First-principles data

## K3SbTe3 (space group P213)
HSEsol results
calculated lowest direct bandgap: 2.43 eV
calculated band gap with SOC: 2.22 eV
mass per unit volume: 3.75 g/cm³
energy above the convex hull of competing phases: -54 meV/atom